Calculated properties

Task: estimate the DFT-r2SCAN result for the Mössbauer hyperfine parameters of 99Ru in Hf₂RuAl₃ [R3̄m, rhombohedral].
Answer: Ru IS vs. Ru metal -0.18 mm/s, electric quadrupole interaction parameter eQV_zz for ruthenium 0.32 mm/s, electric field gradient V_zz at Ru 4.18 ×10²¹ V/m² and Ru quadrupolar asymmetry parameter η_Q 0.00

Task: estimate the DFT-r2SCAN result for HfTaFe2 [Fm-3m].
Answer: L* (CIELAB colour) 78, CIELAB a* (+ red, − green) 1, CIELAB yellow-blue coordinate b* 1 and CIELAB chroma 1

Task: estimate the r2SCAN+U+rVV10 shifted to the HSE06 gap result for K₂NiCl₆ [Fm3̄m, cubic].
Answer: direct optical absorption coefficient α at λ = 589 nm 0.23 per μm and photovoltaic efficiency limit of a 0.5 μm film from direct optical transitions 12.8 %

Task: estimate the DFT-HSE06 result for CsCuNiF5 [Imma].
Answer: magnitude of the largest Ni magnetic moment within atomic spheres 1.76 Bohr magnetons and magnitude of the largest Cu magnetic moment within atomic spheres 0.78 Bohr magnetons

Task: estimate the DFT-r2SCAN result for Cr₂Pt₉Ge [P4/mmm, tetragonal].
Answer: distance between the nearest chromium and platinum atoms 2.73 angstrom, Pt–Pt nearest-neighbor distance 2.75 angstrom and distance between the nearest platinum and germanium atoms 2.76 angstrom

Task: estimate the DFT-r2SCAN result for SrZnAl [C2/m, monoclinic].
Answer: L* (CIELAB colour) 82, CIELAB a* (+ red, − green) -3, CIELAB yellow-blue coordinate b* 6 and CIELAB chroma 7

Q: What does DFT-r2SCAN give for Sc₃Zr₂TiN₆ [C2/m, monoclinic]?
A: The occupation n_3d per Sc atom is 1.5, the occupied Sc 3d band centre relative to E_F is -4.06 eV, the occupation n_4d per Zr atom is 2.3, the occupied Zr 4d band centre relative to E_F is -4.55 eV, the occupation n_3d per Ti atom is 2.4 and the occupied Ti 3d band centre relative to E_F is -3.51 eV.

Task: estimate the DFT-r2SCAN result for ScV2Ru3 [P4/mmm].
Answer: distance between the nearest vanadium and ruthenium atoms 2.56 angstrom and distance between the nearest scandium and ruthenium atoms 2.77 angstrom

Q: What does DFT-r2SCAN give for Y₂MgPd₃Ge₄ [P4̄m2, tetragonal]?
A: The ε_2 at 3 eV excluding the intraband (Drude) term is 11 and the ε_2 at 5 eV excluding the intraband (Drude) term is 8.0.

Task: estimate the DFT-r2SCAN result for V₄FeRh [P4/mmm, tetragonal].
Answer: ρ × λ (worst axis) 22.9 ×10⁻¹⁶ Ω m² and spin polarization P of the electric current 7 %

Task: estimate the DFT-r2SCAN result for YRuRh₂C [P4/mmm, tetragonal].
Answer: occupation n_4d per Y atom 2.0, occupied Y 4d band centre relative to E_F -2.80 eV, occupation n_4d per Ru atom 7.2, occupied Ru 4d band centre relative to E_F -2.26 eV, occupation n_4d per Rh atom 8.1 and occupied Rh 4d band centre relative to E_F -2.82 eV

Task: estimate the DFT-r2SCAN result for Cu2HgCl4 [P-42m].
Answer: energy separation between the two highest valence bands 0.00 eV